formula	symmetry	case	method	remark	result
Ta on Mo's site in free-standing monolayer 2H-MoTe2	-	-	r²SCAN+rVV10	depends on the cell's size; such values missed their lab check	(0/+) level relative to the valence band maximum -0.21 eV; (0/+) level's depth below the conduction band minimum 1.38 eV; charge-state transition energy E(+1/0) on the absolute vacuum scale -5.28 eV
YAG (YAG)	-	N_i	r²SCAN with HSE06 band edges	a lower state may be missing; the host's gap may be too narrow	(-/0) level relative to the valence band maximum 3.41 eV; (-/0) level's depth below the conduction band minimum 2.84 eV; (3-/-) level relative to the valence band maximum 4.64 eV; (3-/-) level's depth below the conduction band minimum 1.61 eV
BN	F-43m	P on N's site	DD-RSH-CAM	-	(0/+) level relative to the valence band maximum 0.77 eV; (0/+) level's depth below the conduction band minimum 5.78 eV
extra magnesium atom in CH2-bridged organosilicate glass (SiCOH) with a CH2 bridge fraction of 0.25	-	lowest-energy site per supercell, averaged over supercells	DD-PBE0 on r²SCAN geometries	not checked against measurements; the glass is a bond-switching model	(0/2+) level relative to the valence band maximum 4.54 eV
zinc oxide	-	Co_i	r²SCAN with HSE06 band edges	a lower state may be missing; less sure for a partly filled d or f shell; a charge may not be stable; an unsure finite-size correction; the host's gap may be too narrow	(2+/3+) level relative to the valence band maximum 0.17 eV; (2+/3+) level's depth below the conduction band minimum 2.38 eV
γ-indium monoselenide	-	W_i	HSE06	a lower state may be missing; spin-orbit coupling matters here, and is left out; less sure for a partly filled d or f shell; this method missed its lab check	(0/3+) level relative to the valence band maximum 0.68 eV; (0/3+) level's depth below the conduction band minimum 0.47 eV
aluminum nitride	-	Si_N, N↑ − N↓ equivalent to 0 μB at q = +5 and 1 μB at q = +4, higher-lying local minimum at q = +4	DD-r²SCAN	the same atoms are lower as another defect; it has rearranged away from the named sites; one charge is never the lowest (negative U); an unsure charge correction	(4+/5+) level relative to the valence band maximum 2.47 eV; (4+/5+) level's depth below the conduction band minimum 4.18 eV
an adatom of K on free-standing monolayer 1T-HfS2	-	-	HSE06	a shallow level, mostly set by the cell's size; depends on the cell's size; such values missed their lab check	(0/+) level relative to the valence band maximum 1.92 eV; (0/+) level's depth below the conduction band minimum 0.26 eV; charge-state transition energy E(+1/0) on the absolute vacuum scale -5.13 eV
zinc-blende GeSi	-	Ru_Si	HSE06	less sure for a partly filled d or f shell; a charge may not be stable	(-/0) level relative to the valence band maximum 1.00 eV; (-/0) level's depth below the conduction band minimum 0.10 eV
ferroelectric lithium niobate	R3c, no. 161	S_O	DD-RSH-CAM	a less sure level; an unsure finite-size correction	(2+/6+) level relative to the valence band maximum 3.38 eV; (2+/6+) level's depth below the conduction band minimum 2.91 eV
cubic dysprosium oxide	Ia-3, no. 206	Li_i	HSE06	a lower state may be missing; the carriers may be the host's own; the host's gap may be too narrow; this method missed its lab check; 4f levels left out	(0/+) level relative to the valence band maximum 5.00 eV; (0/+) level's depth below the conduction band minimum 0.48 eV
4H-silicon carbide	P63mc, no. 186	vanadium incorporated on the Si sublattice, Si_k site, net magnetic moment 1 μB when the charge is 0 and 2 μB when it is -1	DD-r²SCAN	-	(-/0) level relative to the valence band maximum 2.04 eV; (-/0) level's depth below the conduction band minimum 1.47 eV
InAs (indium(III) arsenide)	-	substitutional Br impurity at the As site	r²SCAN+rVV10 with HSE06 band edges + a hydrogenic model with r²SCAN's band mass	spin-orbit coupling matters here, and is left out; this method missed its lab check	(+/2+) level relative to the valence band maximum 0.41 eV; (+/2+) level's depth below the conduction band minimum 0.01 eV; (0/+) level relative to the valence band maximum 0.42 eV; (0/+) level's depth below the conduction band minimum 0.00 eV
monoclinic IGZO	P2/m, no. 10	Sn_Ga-H_i pair, ordered-cation model, N↑ − N↓ equivalent to 1 μB at q = +1 and 0 μB at q = 0, q = +1 not in its lowest-energy configuration but a metastable one	r²SCAN	one charge is never the lowest (negative U); the pair isn't bound at some charges; this method missed its lab check	(0/+) level relative to the valence band maximum 0.43 eV; (0/+) level's depth below the conduction band minimum 1.36 eV
gallium nitride	-	Ga_N, spin magnetic moments of 2 and 1 μB in charge states 0 and -1, respectively	DD-r²SCAN	-	(-/0) level relative to the valence band maximum 2.88 eV; (-/0) level's depth below the conduction band minimum 0.81 eV
beta-silicon nitride	-	Pt_i, spin magnetic moments of 0 and 1 μB in charge states 0 and -1, respectively	DD-r²SCAN	one charge is never the lowest (negative U)	(-/0) level relative to the valence band maximum 4.81 eV; (-/0) level's depth below the conduction band minimum 2.14 eV